First-principles data

Calculations on substitutional chromium on the silicon site (CrSi) in alpha-N4Si3 (Wyckoff 6c, CN = 4 (N), d_avg = 1.74 Å) with DFT (r2SCAN) yield a distance from the Cr atom to its nearest neighbour, N (charge -2) of 1.97 Å and a displacement of the Cr atom from the lattice site (charge -2) of 0.11 Å. Calculations on C substituting for In at the P core of a 30° Shockley partial in InP [#216] (Burgers vector 1/6⟨112⟩, line along ⟨110⟩, glide plane (111), core structure: glide set, with its core atoms paired along the line, one defect per 16.7 Å of line) with DFT (r2SCAN) (remark: not checked against measurements) yield a transition level above the bulk valence band (0/-1, at the core) of 0.69 eV and a transition level above the bulk valence band (+1/0, in the bulk) of 0.73 eV. Calculations on a shorted capacitor of wurtzite Al0.67Sc0.33N (0001) between Ir(111) electrodes (8 cation planes thick, ordered alloy with zigzag chains of the rarer cation, fcc Ir strained to fit the film, abrupt single-domain model) with LDA on r²SCAN+rVV10 geometries (remark: not checked against measurements) yield an out-of-plane electric field in the film (negative if it opposes the polarization) of 2.3 MV/cm. With B3LYP-D4/C-PCM, we obtain for the Si(NH2)3-NHSi(NH2)3 + H2O reaction in aqueous solution (Si–N cleavage, silicon nitride cluster model) (associative pathway in pure water, 3 extra explicit H2O) (remark: this method missed its lab check; ωB97M-V's Si-N barriers are far below those from measured etch rates) a Gibbs energy rise at 25 °C (between the two points that set ωB97M-V's barrier) of 69.1 kJ/mol. With DFT (r2SCAN), we obtain for an oxygen vacancy (VO) in α-quartz O2Si [#154] (in the q = 0 charge state) (remark: such values missed their lab check; the frozen core may make Si's shifts 10 to 20% too large) an initial-state Si 2p binding-energy shift from the perfect crystal (one atom 1.2 Å from the defect's centre) of -0.14 eV, an initial-state Si 2p binding-energy shift from the perfect crystal (one atom 1.4 Å from the defect's centre) of -0.15 eV, an initial-state Si 2p binding-energy shift from the perfect crystal (one atom 3.4 Å from the defect's centre) of -0.01 eV, an initial-state Si 2p binding-energy shift from the perfect crystal (one atom 3.5 Å from the defect's centre) of -0.02 eV, an initial-state Si 2p binding-energy shift from the perfect crystal (one atom 3.9 Å from the defect's centre) of 0.11 eV and an initial-state Si 2p binding-energy shift from the perfect crystal (one atom 4.0 Å from the defect's centre) of 0.09 eV. With LAK on r²SCAN geometries, we obtain for an O atom (bonded to 2 In and 1 Ga; 2.79 Å from the defect) at an O vacancy holding one H (charge -1; as H on metal; the missing O was bonded to 2 Ga and 1 Zn; nearest metals Zn at 1.5 Å, Ga at 1.7 Å, Ga at 2.1 Å, In at 3.3 Å and In at 3.8 Å) in InGaZnO4 in a low-density amorphous state at 5.24 g/cm³ (remark: such values missed their lab check; a learned potential made the glass; metals trap two of the electrons, and in HSE06 such forms are almost never as stable as charge +1) a quadrupole coupling C_Q of ¹⁷O of 3.29 MHz. Calculations on an O atom (bonded to 2 In and 1 Ga; to 2 In and 2 Ga without the defect; 2.44 Å from the defect) at interstitial H (charge -1; as H on metal; nearest metals Ga at 1.5 Å, In at 1.9 Å, In at 3.1 Å, Ga at 3.2 Å and Ga at 3.2 Å) in amorphous indium gallium oxide with an atomic In:Ga ratio of 1:1 with LAK on r²SCAN geometries (remark: such values missed their lab check; a learned potential made the glass; usually not the lowest form at this charge) yield a quadrupole coupling C_Q of ¹⁷O of 5.13 MHz. Calculations on Y-doped monoclinic Hf0.5Zr0.5O2 (P21/c) with Y on 6.25% of cation sites and charge-compensating vacancies on 1.56% of O sites (epitaxially strained to the (001) plane of the polar phase at -2% biaxial strain, in its own lowest-energy orientation, single Hf15Zr15Y2O63 SQS) with DFT (LDA) (remark: not checked against measurements) yield a mean static permittivity (at fixed strain) of 17.3, a static permittivity normal to the film (at fixed strain, with its long axis along the film's normal and its twofold axis in the film's plane) of 15.0, a mean optical permittivity of 5.08, a lowest principal static permittivity (at fixed strain) of 14.8, a middle principal static permittivity (at fixed strain) of 18.0 and a highest principal static permittivity (at fixed strain) of 19.0. With ωB97M-V//ωB97X-D3(BJ), we obtain for gaseous SnH2(OH) (name: dihydrido(hydroxo)tin) a Sn 5p share of the extra electron's orbital in the relaxed anion of 59 %, a Sn 5s share of the extra electron's orbital in the relaxed anion of 22 %, a H 1s share of the extra electron's orbital in the relaxed anion of 16 % and a root-mean-square radius of the extra electron's orbital in the relaxed anion of 1.9 Å. With r²SCAN+rVV10//rev-vdW-DF2, we obtain for the formation of CH3CH(CH3)O* and an adsorbed hydrogen atom from CH3CH(CH3)OH* on silicon-terminated C49-type TiSi2(021) (Miller indices for a < c < b) (remark: the same calculation in rev-vdW-DF2 missed its lab check) an activation barrier from the adsorbed reactant of 0.37 eV and an energy of the transition state relative to the gas-phase reactant of -0.35 eV. Calculations on substitutional tungsten on the aluminum site (WAl) in ordered Ga0.125Al0.875N [#8] (ordered compound, not a random alloy, Wyckoff site 4b, 4 × N at d_avg = 1.89 Å) with r²SCAN with HSE06 band edges yield a highest stable charge of 3 e. With RPBE on rescaled r²SCAN geometries, we obtain for a free-standing 1.91 nm thick (100) film of TiN [Fm-3m] (9 atomic layers) (remark: this method missed its lab check on elements' work functions) a work function of 2.78 eV. Calculations on Al on Lu's site in Al3Lu [Pm-3m] with PBEsol + dilute-defect thermodynamics (remark: not checked against measurements) yield an effective formation energy at low temperature (stoichiometric crystal) of 1.59 eV. Calculations on the gas-phase dissociative ionization e⁻ + MoClI → MoCl + I⁺ + 2 e⁻ with ωB97M-V//ωB97X-D3(BJ) (remark: not checked against measurements; includes a large, rough spin-orbit shift) yield a thermochemical threshold energy at 0 K of 12.89 eV. With r²SCAN+rVV10, we obtain for cubic TaN(100), initially unterminated, after 7.8 N/nm² were exchanged for 3 F each (surface area of 0.77 nm² per cell) (remark: a rebuilt layer, which a real surface needn't reach; r2SCAN+rVV10's magnetism here may be an artefact; the slab may be too thin; the starting surface has a lower form) a mean Bader charge before the modification (surface Ta bonded to 1 F of the added atoms) of 1.94 e, a mean Bader charge after the modification (surface Ta bonded to 1 F of the added atoms) of 2.03 e, a mean length of the intact back bonds to N before the modification (surface Ta bonded to 1 F of the added atoms) of 2.201 Å and a mean length of the intact back bonds to N after the modification (surface Ta bonded to 1 F of the added atoms) of 2.191 Å. Calculations on H2 adsorbed on a full inhibitor layer of 3-hexyne (bound by hexyne + H* → C6H11*; 2.7 per nm²) on a-TiO2 with an OH site density of 4.1 sites/nm² (A = 1.46 nm² per cell) with transition-state theory on optB88-vdW//r²SCAN+rVV10 (remark: r2SCAN+rVV10 missed its lab check on layers' densities and losses; one patch of a glass that a learned potential made) yield a Arrhenius activation energy of molecular desorption (250 °C) of 0.01 eV, a log10 of the rate constant of molecular desorption in s⁻¹ (150 °C) of 12.6, a log10 of the rate constant of molecular desorption in s⁻¹ (250 °C) of 12.6, a log10 of the rate constant of molecular desorption in s⁻¹ (350 °C) of 12.6 and a log10 of the rate constant of molecular desorption in s⁻¹ (450 °C) of 12.6. Calculations on a freestanding 0.8-nm-thick (0001)-oriented thin film of MoP [#187] (5 atomic layers, Mo-terminated on both sides, ordered F adlayer of 5.5 atoms/nm² on the top surface) with RPBE on rescaled r²SCAN geometries (remark: not checked against measurements) yield an adsorption energy per F atom (against ½ F2, negative if bound, without zero-point energy) of -3.81 eV. Calculations on the reaction H* + H* → H2(g) (recombinative desorption) at facing atoms of two dimer rows (Si-H and Ge-H) on Si(001)-(2×1) with no spectator adsorbates around the reaction site (A = 2.36 nm² per surface cell) with rev-vdW-DF2//r²SCAN+rVV10 (remark: r2SCAN+rVV10 missed its lab check on barriers; a bare dimer is flat rather than buckled in some state; a spin crossing wasn't calculated; a state with two lone dangling bonds may have a lower, spin-polarized form; its electronic state is in doubt) yield a reverse barrier (from the adsorbed products) of 0.33 eV. With CCSD(T)//ωB97X-D3(BJ), we obtain for the CO⁺ + RhI(CO)2 + 2e⁻ fragmentation channel of gas-phase RhI(CO)3 under electron impact (remark: not checked against measurements) a thermochemical threshold energy at 0 K of 15.42 eV. With ωB97M-V//ωB97X-D3(BJ), we obtain for gaseous BCl2(OtBu) (name: (tert-butoxy)dichloroborane) (remark: the ion is at best metastable) a B 2p share of the extra electron's orbital in the relaxed anion of 36 %, a B 2s share of the extra electron's orbital in the relaxed anion of 20 %, a Cl 3p share of the extra electron's orbital in the relaxed anion of 18 %, a O 2p share of the extra electron's orbital in the relaxed anion of 7 %, a share of the extra electron's orbital in the relaxed anion that lies outside the free atoms' occupied shells of 16 % and a root-mean-square radius of the extra electron's orbital in the relaxed anion of 1.9 Å. Calculations on an isolated neutral Cd–In atom pair (lowest potential curve found, separated-atom asymptote set to zero) with scalar-relativistic ωB97M-V (remark: not checked against measurements) yield an interaction energy (0.8 Å apart) of 660.6 eV, an interaction energy (0.9 Å apart) of 417.2 eV, an interaction energy (1 Å apart) of 271.3 eV, an interaction energy (1.1 Å apart) of 179.4 eV, an interaction energy (1.2 Å apart) of 117.6 eV and an interaction energy (1.3 Å apart) of 76.46 eV. With transition-state theory on optB88-vdW//r²SCAN+rVV10, we obtain for the reaction HfCl4 → HfCl3* + Cl* at a full inhibitor layer of benzaldehyde (bound by benzaldehyde → C7H5O* + ½ H2; 2.5 per nm²), less one molecule per cell, on bare ruthenium(0001) (1.57 nm² supercell, gas pressure 10 Pa) (remark: not checked against measurements; an unconfirmed saddle; other bonds change too; the inhibitors move aside, over an unknown barrier; the product can fall back, so it assumes a further step that takes 1 s; with estimated vibrations) a log10 of the net rate per site in s⁻¹, ignoring competing reactions (150 °C) of 3.6, a log10 of the net rate per site in s⁻¹, ignoring competing reactions (250 °C) of 3.0 and a log10 of the net rate per site in s⁻¹, ignoring competing reactions (350 °C) of 0.7. With ωB97M-V/C-PCM//B3LYP-D4, we obtain for the aqueous oxidation of the Si-C bond of Si(OSiH3)3-CH3 (a cluster model of a low-k organosilicate) by HO2⁻ (3 further explicit waters, etchant at 1 mol/L, multistep oxidation) (remark: this method missed its lab check) a Gibbs energy of the reactant complex relative to the separated reactants (25 °C) of 33.5 kJ/mol, a Gibbs energy of the first transition state relative to the separated reactants (Si-O forms, 25 °C) of 47.4 kJ/mol, a Gibbs energy of the intermediate relative to the separated reactants (adduct, 25 °C) of 16.9 kJ/mol and a Gibbs energy of the product complex relative to the separated reactants (25 °C) of -338.3 kJ/mol. Calculations on GaLuPd [#62] (at the r2SCAN equilibrium geometry, lattice constants ordered b < a < c) with DFT (r2SCAN) yield a ballistic conductance per area (across the (001) plane) of 0.398 ×10¹⁵ S/m², a ballistic conductance per area (across the (100) plane) of 0.599 ×10¹⁵ S/m², a ballistic conductance per area (across the (010) plane) of 0.563 ×10¹⁵ S/m², a ballistic conductance per area (across the (110) plane) of 0.610 ×10¹⁵ S/m², a ballistic conductance per area (across the (101) plane) of 0.548 ×10¹⁵ S/m² and a ballistic conductance per area (across the (011) plane) of 0.529 ×10¹⁵ S/m².